Relaxed structures from a DFT study of interstitial H in amorphous InGaZnO4 of low density (5.24 g/cm³)

They can include metastable forms and reference structures, such as a clean host or a free molecule. Learned potentials proposed many of the starting structures, and made any amorphous part.

A periodic cell (24 Ga, 1 H, 24 In, 96 O and 24 Zn atoms, charge +1), relaxed in r2SCAN:
169
Lattice="13.4297 0 0 0 13.4297 0 0 0 13.4297" pbc="T T T"
O 3.719 2.6 0.04
O 8.883 9.658 0.138
In 7.748 5.245 0.178
Zn 4.206 6.095 0.17
O 6.844 1.878 0.289
O 11.488 7.985 0.612
O 12.451 2.215 0.772
O 9.868 1.429 1.03
Ga 9.527 11.204 1.001
O 2.059 0.236 1.355
O 8.692 6.48 1.47
O 1.614 3.041 1.648
In 13.362 8.046 1.603
In 9.725 8.223 1.589
Ga 4.756 10.832 1.614
O 5.063 12.784 1.647
O 12.497 12.996 1.585
H 1.083 3.85 1.659
O 3.591 5.309 1.749
Ga 3.488 3.483 1.91
O 7.856 3.928 1.901
Ga 6.717 2.557 2.068
In 0.404 1.15 2.173
O 10.677 10.381 2.207
In 11.054 2.733 2.285
O 3.097 10.728 2.257
O 8.573 12.109 2.279
Zn 9.288 0.385 2.572
O 4.994 2.637 2.611
O 1.75 7.679 2.598
Zn 3.014 12.67 2.631
Zn 12.382 11.421 2.687
O 6.165 10.598 2.78
O 10.859 4.648 2.856
Zn 8.977 5.173 2.896
O 0.046 9.797 2.865
O 7.497 1.18 2.98
In 6.621 12.673 3.061
O 12.109 7.247 3.21
Zn 2.068 9.479 3.273
In 2.517 5.976 3.446
O 8.71 8.587 3.378
O 12.61 2.154 3.614
O 0.545 4.886 3.552
Ga 12.202 5.497 3.804
Zn 9.604 10.322 3.827
O 3.073 3.88 3.886
O 10.027 1.425 4.013
O 1.701 1.468 3.969
Ga 1.302 3.257 4.222
Ga 6.604 9.754 4.315
O 12.167 12.63 4.374
O 3.204 12.614 4.502
Zn 4.694 2.925 4.554
O 8.172 5.616 4.566
O 6.252 8.003 4.624
In 12.639 8.679 4.612
Ga 11.705 0.943 4.728
Ga 8.043 7.42 4.668
Zn 8.134 1.308 4.908
O 8.071 10.725 5.025
O 6.715 13.189 5.054
O 3.503 6.457 5.219
O 2.949 9.287 5.156
O 11.017 9.896 5.211
Ga 2.693 0.714 5.358
O 6.579 2.725 5.444
O 11.913 5.533 5.607
Zn 4.546 8.127 5.554
Zn 3.59 11.105 5.552
O 0.344 10.168 5.668
O 5.47 10.514 5.653
O 4.257 1.581 5.862
O 0.51 7.49 5.857
O 1.058 3.581 6.008
In 7.697 4.308 6.118
In 12.221 11.492 6.099
O 8.822 8.074 6.179
Ga 6.787 11.706 6.208
Ga 1.538 8.968 6.363
O 11.789 1.348 6.53
Ga 5.966 1.216 6.618
In 0.345 5.485 6.558
O 9.545 3.694 6.728
In 9.474 10.014 6.72
O 1.556 0.716 6.78
O 8.219 1.028 6.855
Ga 3.519 5.936 6.958
Zn 10.955 4.851 7.148
O 10.334 11.945 7.066
Zn 9.971 1.97 7.278
In 0.151 2.28 7.328
O 5.886 12.891 7.42
O 7.444 5.736 7.535
O 3.064 11.556 7.467
O 4.87 4.86 7.553
O 4.554 7.517 7.58
O 7.822 11.017 7.713
O 1.966 5.725 7.859
O 12.694 4.181 8.011
In 8.92 7.137 8
O 12.981 11.88 7.975
O 1.88 8.896 8.134
In 8.789 12.904 8.147
In 1.423 12.669 8.233
Ga 5.933 6.417 8.318
Ga 4.658 11.858 8.278
Zn 11.879 13.387 8.333
O 5.782 1.927 8.414
O 9.988 9.003 8.508
O 10.647 6.18 8.63
Zn 4.755 3.464 8.798
O 5.329 10.227 8.771
O 10.278 0.824 8.904
O 0.033 1.044 8.984
Zn 1.448 7.192 9.037
O 7.285 7.901 9.056
In 3.7 9.017 9.093
In 11.52 8.03 9.373
In 7.274 9.944 9.519
Ga 5.965 0.656 9.732
O 13.163 6.892 9.724
O 4.525 12.87 9.809
O 7.544 13.123 9.833
In 12.333 4.916 9.959
O 5.713 5.977 10.088
O 2.926 7.462 10.304
O 1.687 12.575 10.324
O 10.596 3.694 10.358
Zn 10.555 1.783 10.566
O 3.982 3.634 10.551
Zn 3.973 5.829 10.721
Zn 0.474 0.612 10.797
O 8.729 10.888 10.771
Zn 7.044 7.14 10.924
O 3.555 10.267 10.992
Ga 3.305 12.112 11.025
O 0.224 3.913 11.223
O 11.392 8.823 11.284
O 5.863 1.36 11.417
O 6.378 8.993 11.412
Ga 8.474 12.658 11.424
Ga 9.801 4.912 11.492
O 12.126 1.028 11.612
In 2.198 3.604 11.719
O 11.382 5.889 11.702
O 8.429 6.127 11.737
O 9.24 0.9 11.809
Zn 10.118 10.075 11.874
O 1.473 1.668 12.142
Ga 4.619 9.265 12.146
In 5.344 3.167 12.198
O 2.803 5.475 12.245
Zn 2.079 7.378 12.179
Ga 12.056 7.466 12.38
Zn 12.935 2.699 12.454
O 3.748 13.056 12.55
O 9.03 3.742 12.752
Zn 7.188 10.225 12.812
O 7.333 12.233 12.795
O 10.279 11.931 12.902
O 5.777 4.974 13.033
O 0.391 7.6 12.974
O 3.838 7.872 12.969
In 5.741 0.028 13.145
Ga 8.638 2.013 13.152
Ga 2.729 0.98 13.294
In 11.411 0.237 13.39
O 5.323 10.391 13.412

A periodic cell (24 Ga, 1 H, 24 In, 96 O and 24 Zn atoms, charge +1), relaxed in HSE06:
169
Lattice="13.4297 0 0 0 13.4297 0 0 0 13.4297" pbc="T T T"
O 3.723 2.612 0.024
O 5.349 10.349 0.005
In 7.749 5.213 0.148
O 8.899 9.678 0.135
Zn 4.225 6.099 0.173
O 6.872 1.85 0.282
O 11.472 7.949 0.653
O 12.482 2.214 0.798
O 9.91 1.439 1.009
Ga 9.563 11.201 1.02
O 2.092 0.285 1.376
O 8.677 6.46 1.426
In 9.672 8.209 1.537
O 1.64 3.078 1.618
In 13.356 8.033 1.624
Ga 4.778 10.822 1.617
O 5.087 12.769 1.634
O 12.573 12.996 1.601
H 1.104 3.866 1.777
O 3.626 5.322 1.765
Ga 3.498 3.5 1.905
O 7.854 3.921 1.872
Ga 6.72 2.552 2.042
In 0.436 1.183 2.194
O 10.675 10.396 2.25
O 3.116 10.719 2.248
O 8.55 12.163 2.184
In 11.079 2.725 2.287
Zn 9.267 0.423 2.542
O 5.002 2.653 2.589
O 1.758 7.666 2.583
Zn 3.02 12.65 2.619
Zn 12.394 11.422 2.706
O 6.174 10.595 2.79
O 10.869 4.626 2.873
Zn 8.98 5.165 2.865
O 0.046 9.774 2.875
O 7.479 1.189 2.978
In 6.649 12.662 3.032
O 12.171 7.214 3.242
Zn 2.074 9.47 3.257
In 2.531 5.982 3.436
O 8.739 8.528 3.358
O 0.566 4.854 3.544
O 12.582 2.105 3.613
Ga 12.222 5.467 3.82
O 3.102 3.899 3.894
Zn 9.637 10.222 3.868
O 10.01 1.396 4.025
O 1.691 1.509 4.003
Ga 1.359 3.292 4.287
Ga 6.593 9.756 4.327
O 12.143 12.599 4.407
Zn 4.723 2.918 4.536
O 8.168 5.602 4.543
O 3.139 12.606 4.501
O 6.248 8.004 4.609
In 12.653 8.658 4.628
Ga 11.684 0.913 4.731
Ga 8.031 7.404 4.657
Zn 8.126 1.28 4.907
O 8.083 10.681 5.027
O 6.758 13.149 5.017
O 3.481 6.461 5.22
O 2.943 9.291 5.156
O 11.028 9.837 5.264
Ga 2.69 0.714 5.364
O 6.588 2.724 5.465
Zn 4.538 8.12 5.544
O 11.932 5.499 5.622
Zn 3.585 11.112 5.556
O 0.335 10.156 5.671
O 5.468 10.519 5.651
O 4.274 1.562 5.825
O 0.506 7.49 5.889
O 1.068 3.612 6.056
In 7.714 4.308 6.099
In 12.211 11.457 6.117
O 8.805 8.063 6.167
Ga 6.795 11.702 6.194
Ga 1.537 8.972 6.365
O 11.79 1.352 6.527
Ga 5.961 1.231 6.631
In 0.326 5.501 6.616
In 9.463 9.991 6.743
O 1.586 0.752 6.812
O 9.53 3.696 6.757
O 8.211 1.012 6.859
Ga 3.487 5.959 6.96
O 10.334 11.904 7.088
Zn 10.95 4.849 7.169
Zn 9.96 1.963 7.277
In 0.144 2.282 7.327
O 5.874 12.894 7.378
O 7.394 5.74 7.491
O 3.073 11.587 7.469
O 4.815 4.869 7.566
O 4.538 7.524 7.577
O 7.814 11.02 7.708
O 1.951 5.767 7.881
O 12.687 4.172 8.034
In 8.871 7.126 7.977
O 13 11.906 7.954
O 1.899 8.933 8.131
In 8.796 12.894 8.13
In 1.433 12.682 8.229
Ga 5.897 6.402 8.308
Ga 4.671 11.866 8.273
Zn 11.889 13.4 8.326
O 5.737 1.935 8.41
O 9.944 8.972 8.521
O 10.56 6.161 8.639
Zn 4.691 3.462 8.79
O 5.325 10.236 8.785
O 10.273 0.808 8.902
O 0.027 1.065 8.987
Zn 1.419 7.253 9.043
O 7.263 7.898 9.044
In 3.702 9.027 9.098
In 11.43 7.97 9.424
In 7.277 9.932 9.508
O 13.112 6.871 9.62
Ga 5.941 0.681 9.731
O 4.528 12.876 9.802
O 7.521 13.163 9.778
In 12.359 4.901 9.98
O 5.679 5.99 10.079
O 2.897 7.498 10.31
O 1.7 12.585 10.312
O 10.642 3.682 10.393
Zn 10.562 1.758 10.572
O 3.94 3.643 10.553
Zn 3.934 5.86 10.708
O 8.738 10.929 10.734
Zn 0.483 0.621 10.794
Zn 7.035 7.13 10.905
O 3.574 10.281 11.001
Ga 3.312 12.121 11.02
O 0.23 3.946 11.276
O 11.385 8.838 11.297
O 5.857 1.385 11.413
O 6.393 9.002 11.4
Ga 8.409 12.689 11.357
Ga 9.808 4.912 11.476
O 12.135 1.02 11.643
O 11.365 5.942 11.659
O 8.414 6.095 11.71
O 9.223 0.881 11.791
In 2.192 3.626 11.763
Zn 10.157 10.166 11.854
O 1.487 1.681 12.137
Ga 4.638 9.272 12.145
In 5.315 3.184 12.165
Zn 2.08 7.4 12.215
O 2.804 5.492 12.258
Ga 12.037 7.491 12.408
Zn 12.942 2.69 12.471
O 3.756 13.075 12.541
O 9.038 3.731 12.731
O 7.284 12.233 12.714
Zn 7.203 10.233 12.803
O 5.783 4.959 13.014
O 0.374 7.628 12.991
O 3.859 7.873 12.953
O 10.369 11.913 12.953
In 5.743 0.045 13.143
Ga 8.661 2.001 13.139
Ga 2.736 0.991 13.29
In 11.473 0.215 13.425

A periodic cell (24 Ga, 24 In, 96 O and 24 Zn atoms), relaxed in r2SCAN:
168
Lattice="13.4297 0 0 0 13.4297 0 0 0 13.4297" pbc="T T T"
In 11.391 0.275 -0.001
O 3.614 2.632 0.062
O 5.284 10.38 0.051
In 7.71 5.283 0.202
Zn 4.137 6.093 0.224
O 8.869 9.68 0.18
O 6.803 1.92 0.327
O 11.483 8.053 0.599
O 12.403 2.228 0.751
Ga 9.502 11.237 1.035
O 9.833 1.471 1.069
O 2.018 0.163 1.358
O 8.696 6.507 1.482
In 13.351 8.089 1.608
In 9.755 8.238 1.642
O 12.478 13.048 1.621
Ga 4.708 10.898 1.661
O 5.052 12.827 1.669
O 3.58 5.299 1.809
O 7.765 3.986 1.937
Ga 3.352 3.47 2.007
Ga 6.641 2.598 2.113
O 1.535 3.07 2.053
In 0.431 1.223 2.163
O 10.659 10.424 2.237
In 11.066 2.771 2.29
O 3.059 10.793 2.328
O 8.545 12.152 2.304
Zn 9.254 0.433 2.61
O 1.734 7.716 2.598
O 4.918 2.635 2.652
Zn 12.374 11.472 2.714
O 6.127 10.646 2.822
Zn 2.944 12.738 2.751
O 10.834 4.683 2.864
Zn 8.943 5.192 2.909
O 0.024 9.835 2.883
O 7.458 1.228 3.01
In 6.59 12.719 3.099
O 12.01 7.328 3.188
Zn 2.046 9.503 3.3
O 8.714 8.612 3.409
In 2.49 6.002 3.474
O 12.58 2.163 3.621
Ga 12.128 5.59 3.827
O 0.516 5.086 3.873
Zn 9.59 10.36 3.859
O 3.083 3.951 4.033
O 1.673 1.369 4.066
O 9.992 1.452 4.064
Ga 1.298 3.238 4.068
Ga 6.589 9.784 4.34
O 12.11 12.64 4.405
Zn 4.674 2.971 4.614
O 8.178 5.646 4.596
O 6.246 8.03 4.633
In 12.608 8.718 4.623
O 3.315 12.658 4.589
Ga 11.688 0.966 4.744
Ga 8.036 7.45 4.698
Zn 8.117 1.343 4.945
O 8.056 10.744 5.058
O 6.723 13.206 5.093
O 3.519 6.527 5.22
O 2.925 9.32 5.182
O 10.988 9.921 5.248
Ga 2.714 0.745 5.443
O 6.585 2.76 5.478
O 11.805 5.66 5.629
Zn 4.546 8.178 5.585
Zn 3.576 11.114 5.609
O 0.322 10.212 5.687
O 5.461 10.507 5.706
O 0.473 7.529 5.839
O 4.275 1.628 5.94
O 0.977 3.471 5.915
In 7.705 4.34 6.149
In 12.19 11.518 6.135
O 8.783 8.1 6.225
Ga 6.767 11.722 6.243
In 0.354 5.429 6.333
Ga 1.502 8.985 6.37
O 11.767 1.335 6.557
Ga 5.98 1.247 6.676
O 9.539 3.716 6.782
In 9.449 10.034 6.757
O 1.619 0.72 6.901
O 8.174 1.054 6.909
Ga 3.506 5.954 6.938
O 10.301 11.966 7.109
Zn 10.963 4.879 7.171
Zn 9.959 1.983 7.305
In 0.149 2.278 7.34
O 3.044 11.508 7.544
O 5.858 12.901 7.454
O 4.838 4.883 7.596
O 7.421 5.764 7.567
O 4.534 7.538 7.604
O 1.907 5.715 7.741
O 7.795 11.033 7.754
O 12.691 4.201 7.987
In 8.91 7.154 8.042
O 12.948 11.888 8.016
O 1.833 8.88 8.142
In 8.756 12.922 8.194
Ga 5.903 6.434 8.348
Ga 4.645 11.861 8.324
In 1.401 12.648 8.288
Zn 11.853 13.409 8.365
O 5.776 1.949 8.474
O 10 9.014 8.522
O 10.632 6.194 8.681
Zn 4.722 3.477 8.833
O 5.301 10.227 8.832
O 10.244 0.842 8.937
O 13.419 1.062 9.016
Zn 1.414 7.128 8.972
O 7.282 7.928 9.102
In 3.645 9.025 9.11
In 11.533 8.043 9.382
In 7.249 9.967 9.569
Ga 5.942 0.671 9.785
O 13.165 6.907 9.788
O 4.502 12.88 9.849
In 12.319 4.925 9.942
O 7.514 13.128 9.887
O 5.69 6.011 10.121
O 2.875 7.433 10.277
O 10.579 3.712 10.397
O 1.655 12.581 10.376
Zn 10.517 1.8 10.599
O 3.947 3.648 10.587
Zn 0.439 0.638 10.824
Zn 3.953 5.835 10.76
O 8.728 10.909 10.791
Zn 7.025 7.16 10.958
O 3.523 10.27 11.031
Ga 3.279 12.119 11.061
O 0.209 3.904 11.201
O 11.369 8.84 11.29
O 5.824 1.386 11.463
Ga 9.798 4.937 11.535
O 6.365 9.017 11.467
Ga 8.47 12.665 11.48
O 12.081 1.037 11.627
O 11.385 5.894 11.735
O 9.185 0.939 11.844
In 2.164 3.605 11.785
O 8.417 6.15 11.764
Zn 10.086 10.07 11.909
Zn 2.045 7.382 12.149
O 1.426 1.663 12.193
Ga 4.597 9.276 12.185
In 5.285 3.187 12.259
O 2.766 5.486 12.27
Ga 12.054 7.485 12.38
Zn 12.883 2.74 12.451
O 3.735 13.069 12.576
O 9.016 3.78 12.806
O 7.297 12.233 12.824
Zn 7.153 10.231 12.892
O 10.231 11.976 12.926
O 5.741 5.01 13.041
O 0.382 7.643 12.979
O 3.812 7.858 12.951
In 5.726 0.054 13.177
Ga 8.603 2.052 13.195
Ga 2.694 0.969 13.335

A periodic cell (24 Ga, 1 H, 24 In, 96 O and 24 Zn atoms, charge +1), relaxed in r2SCAN:
169
Lattice="13.4297 0 0 0 13.4297 0 0 0 13.4297" pbc="T T T"
O 3.891 2.526 0.042
Zn 4.402 6.045 0.053
O 5.401 10.294 0.1
O 8.952 9.691 0.165
O 6.889 1.823 0.285
O 12.415 2.41 0.739
O 11.445 7.862 0.733
O 9.891 1.527 0.926
Ga 9.613 11.221 1.06
O 2.056 0.255 1.262
O 8.553 6.46 1.415
O 1.69 3.258 1.475
In 9.616 8.184 1.57
Ga 4.76 10.895 1.638
O 5.077 12.824 1.6
O 7.918 3.854 1.707
O 3.824 5.298 1.693
In 13.315 8.038 1.728
O 12.532 13.135 1.66
In 0.49 1.377 1.991
Ga 6.678 2.57 2.027
Ga 3.524 3.476 1.987
O 3.073 10.726 2.19
O 8.543 12.192 2.172
In 11.039 2.778 2.312
O 10.718 10.427 2.3
Zn 9.261 0.471 2.439
H 0.339 4.593 2.456
Zn 2.918 12.658 2.548
O 1.754 7.683 2.582
Zn 12.417 11.506 2.744
O 5.044 2.787 2.79
O 6.17 10.667 2.807
Zn 8.754 5.136 2.876
O 0.048 9.81 2.934
O 7.505 1.227 2.984
O 10.68 4.664 2.985
In 6.619 12.736 3.024
In 2.763 6.079 3.296
Zn 2.069 9.51 3.274
O 0.286 4.832 3.4
O 12.09 7.257 3.36
O 8.761 8.509 3.425
O 12.686 2.206 3.58
O 1.768 1.57 3.836
O 10.104 1.445 3.891
O 2.954 4.018 3.875
Zn 9.679 10.235 3.909
Ga 11.94 5.542 3.977
Ga 1.235 3.289 4.221
Ga 6.639 9.76 4.285
O 3.128 12.602 4.408
O 12.154 12.591 4.445
O 6.237 8.012 4.524
Ga 11.767 0.938 4.639
O 8.006 5.529 4.609
Ga 7.973 7.35 4.665
In 12.682 8.703 4.725
Zn 4.638 3.201 4.82
Zn 8.154 1.313 4.871
O 8.111 10.674 5.045
O 3.553 6.607 5.077
O 2.935 9.364 5.114
O 6.634 13.151 5.051
Ga 2.654 0.719 5.235
O 11.019 9.829 5.311
O 6.655 2.58 5.478
Zn 4.561 8.252 5.522
Zn 3.627 11.165 5.505
O 5.479 10.452 5.654
O 4.195 1.554 5.771
O 11.826 5.536 5.796
O 0.35 10.188 5.781
O 0.901 3.712 5.945
O 0.575 7.51 5.914
In 7.474 4.287 6.244
O 8.696 7.929 6.237
In 12.212 11.489 6.208
Ga 6.832 11.644 6.203
O 11.801 1.399 6.437
Ga 1.613 9.016 6.402
Ga 5.852 1.042 6.452
O 1.505 0.74 6.654
O 8.505 0.771 6.678
O 4.766 4.379 6.654
Ga 3.626 5.827 6.713
In 0.284 5.589 6.771
In 9.492 9.83 6.82
O 9.361 3.694 6.904
Zn 9.996 1.915 7.135
In 0.154 2.272 7.242
Zn 10.909 4.652 7.313
O 10.405 11.687 7.275
O 4.579 7.406 7.399
O 3.077 11.661 7.373
O 5.883 12.773 7.395
O 7.842 10.925 7.723
O 2.144 5.707 7.781
O 7.208 5.652 7.778
In 8.92 6.921 8.014
O 13.062 11.993 8.016
O 12.658 4.058 8.073
O 2.078 8.908 8.142
In 8.894 12.805 8.146
O 5.81 1.821 8.229
Ga 4.657 11.709 8.249
In 1.508 12.776 8.226
Zn 4.839 3.454 8.327
Ga 6.028 6.918 8.381
O 10.163 8.616 8.413
Zn 11.991 0.014 8.499
O 5.298 10.07 8.768
O 10.335 0.823 8.872
Zn 1.407 7.236 8.872
O 0.144 1.153 9
O 13.039 6.643 8.96
O 10.233 5.726 9.108
O 7.431 8.009 9.053
In 3.777 8.76 9.348
Ga 5.944 0.638 9.629
In 7.252 10.052 9.589
In 11.393 7.688 9.68
O 7.541 13.116 9.735
O 4.598 12.745 9.779
In 12.651 4.814 10.019
O 4.367 3.955 10.076
O 5.225 6.945 10.052
O 1.759 12.655 10.315
O 2.558 7.339 10.392
Zn 10.55 1.7 10.546
Zn 3.71 5.715 10.482
O 8.879 10.979 10.675
Zn 0.596 0.788 10.838
O 11.029 3.589 10.762
Ga 9.831 5.054 11.043
Zn 6.984 7.249 10.972
Ga 3.342 12.064 10.993
O 3.589 10.204 11.053
O 5.819 1.403 11.302
Ga 8.434 12.7 11.334
O 11.447 6.203 11.388
O 11.536 8.934 11.358
O 6.476 9.123 11.459
O 12.16 1.032 11.615
O 8.471 6.236 11.564
O 0.189 4.196 11.695
O 9.219 0.896 11.761
In 5.153 3.263 11.888
Zn 10.244 10.233 11.856
O 1.598 1.728 12.162
Ga 4.685 9.264 12.224
Zn 12.333 2.936 12.319
O 2.929 5.332 12.28
Zn 2.111 7.266 12.322
O 8.951 3.767 12.371
Ga 12.091 7.562 12.499
O 3.819 12.965 12.528
O 5.886 5.001 12.74
O 7.285 12.23 12.664
In 1.831 3.713 12.838
O 3.899 7.825 12.95
Zn 7.242 10.277 12.925
O 10.408 11.928 12.98
In 5.774 0.116 13.084
Ga 8.629 2.096 13.062
O 0.406 7.549 13.112
Ga 2.841 0.933 13.215
In 11.475 0.272 13.413
In 7.831 5.206 13.408

A periodic cell (24 Ga, 1 H, 24 In, 96 O and 24 Zn atoms, charge +1), relaxed in HSE06:
169
Lattice="13.4297 0 0 0 13.4297 0 0 0 13.4297" pbc="T T T"
In 11.508 0.255 0.002
O 3.902 2.539 0.027
Zn 4.4 6.044 0.026
O 5.423 10.236 0.133
O 8.951 9.701 0.181
O 6.916 1.78 0.303
O 12.433 2.424 0.759
O 11.428 7.86 0.753
O 9.922 1.528 0.919
Ga 9.622 11.221 1.075
O 2.079 0.304 1.283
O 8.523 6.438 1.369
O 1.711 3.283 1.459
In 9.569 8.152 1.521
Ga 4.779 10.891 1.642
O 5.096 12.81 1.595
O 7.881 3.855 1.694
O 3.871 5.312 1.689
In 13.31 8.029 1.737
O 12.585 13.131 1.65
In 0.499 1.396 2.01
Ga 6.668 2.558 2.022
Ga 3.536 3.497 1.971
O 8.512 12.229 2.102
O 3.091 10.724 2.186
In 11.055 2.763 2.323
O 10.717 10.479 2.335
Zn 9.238 0.496 2.421
H 0.343 4.552 2.455
Zn 2.918 12.645 2.541
O 1.761 7.671 2.565
O 5.039 2.795 2.78
Zn 8.745 5.129 2.848
O 6.168 10.675 2.831
Zn 12.42 11.511 2.756
O 0.046 9.787 2.937
O 7.489 1.232 2.997
O 10.674 4.641 2.987
In 6.632 12.735 3.018
In 2.825 6.111 3.268
Zn 2.071 9.503 3.258
O 0.262 4.779 3.395
O 12.141 7.229 3.373
O 8.814 8.449 3.411
O 12.66 2.157 3.574
O 10.093 1.426 3.897
O 1.76 1.61 3.859
O 2.97 4.059 3.86
Zn 9.7 10.164 3.93
Ga 11.941 5.518 3.973
Ga 1.28 3.331 4.244
Ga 6.626 9.769 4.305
O 3.069 12.601 4.413
O 6.26 8.02 4.532
O 12.148 12.578 4.472
O 8.018 5.527 4.599
Ga 11.752 0.921 4.651
Ga 7.991 7.347 4.672
In 12.689 8.685 4.731
Zn 4.649 3.213 4.822
Zn 8.156 1.299 4.881
O 6.658 13.137 5.044
O 3.551 6.624 5.066
O 2.929 9.371 5.116
O 8.116 10.641 5.053
Ga 2.65 0.731 5.236
O 11.029 9.789 5.343
O 6.674 2.588 5.513
Zn 4.565 8.257 5.524
Zn 3.611 11.177 5.513
O 4.217 1.54 5.728
O 5.475 10.462 5.661
O 11.843 5.521 5.791
O 0.34 10.174 5.78
O 0.561 7.515 5.946
O 0.912 3.722 5.962
In 7.538 4.283 6.232
O 8.724 7.913 6.243
In 12.21 11.463 6.215
Ga 6.842 11.641 6.203
O 11.818 1.407 6.443
Ga 1.61 9.018 6.402
Ga 5.851 1.041 6.452
O 1.551 0.784 6.693
O 8.533 0.75 6.681
O 4.7 4.372 6.65
Ga 3.606 5.841 6.701
In 0.285 5.589 6.771
In 9.498 9.814 6.841
O 9.391 3.689 6.921
Zn 10.007 1.903 7.155
In 0.162 2.283 7.248
Zn 10.93 4.664 7.325
O 10.415 11.656 7.294
O 4.578 7.401 7.384
O 3.085 11.68 7.387
O 5.882 12.77 7.377
O 7.206 5.655 7.742
O 7.847 10.923 7.727
O 2.128 5.74 7.772
In 8.905 6.923 8.028
O 13.082 12.012 7.989
O 12.682 4.076 8.091
O 2.089 8.922 8.138
In 8.912 12.794 8.141
O 5.775 1.812 8.226
In 1.516 12.79 8.224
Zn 4.783 3.434 8.308
Ga 4.666 11.719 8.253
Ga 6.016 6.901 8.364
O 10.134 8.614 8.448
Zn 12.009 0.024 8.49
O 5.29 10.077 8.786
O 10.343 0.804 8.885
Zn 1.391 7.263 8.869
O 0.144 1.167 9
O 13.027 6.658 9.012
O 7.408 7.999 9.041
O 10.225 5.74 9.105
In 3.767 8.775 9.355
Ga 5.942 0.652 9.633
In 7.248 10.033 9.58
In 11.377 7.69 9.695
O 7.547 13.15 9.702
O 4.61 12.749 9.783
In 12.638 4.825 10.034
O 5.211 6.93 10.027
O 4.313 3.95 10.059
O 1.771 12.668 10.305
O 2.549 7.365 10.387
Zn 3.682 5.724 10.474
Zn 10.549 1.687 10.561
O 8.856 10.986 10.675
Zn 0.603 0.802 10.838
O 11.018 3.595 10.757
Ga 9.825 5.052 11.049
Zn 6.961 7.238 10.96
Ga 3.348 12.079 10.995
O 3.601 10.221 11.064
O 5.823 1.422 11.302
Ga 8.393 12.712 11.303
O 11.421 6.213 11.404
O 11.522 8.934 11.363
O 6.469 9.117 11.447
O 8.437 6.197 11.545
O 12.16 1.037 11.641
O 0.171 4.198 11.699
O 9.207 0.878 11.762
In 5.111 3.267 11.849
Zn 10.261 10.277 11.844
O 1.615 1.75 12.152
Ga 4.687 9.269 12.23
Zn 12.318 2.941 12.337
O 2.902 5.34 12.277
Zn 2.096 7.289 12.319
O 8.956 3.751 12.38
Ga 12.069 7.572 12.515
O 3.818 12.993 12.525
O 7.23 12.222 12.604
O 5.872 4.984 12.701
In 1.811 3.726 12.831
O 3.893 7.826 12.93
Zn 7.247 10.28 12.904
O 10.45 11.918 13.011
In 5.77 0.127 13.083
Ga 8.639 2.079 13.065
O 0.384 7.566 13.123
Ga 2.843 0.958 13.219
In 7.804 5.169 13.384
